crystal & symmetry & functional & direct absorption edge (α = 1 μm⁻¹) [eV] & calculated E_onset − E_g [eV] & direct absorption edge (α = 10 μm⁻¹) [eV] & direct optical absorption coefficient α at λ = 589 nm [per μm] & η_max of an ideal 0.5 μm thick solar cell (direct transitions only) [%] \\
\hline
SrBi2O3(TeO3) & #146 & r2SCAN shifted to the HSE06 gap & 4.06 & 0.34 & 4.07 & 0.00 & 0.0 \\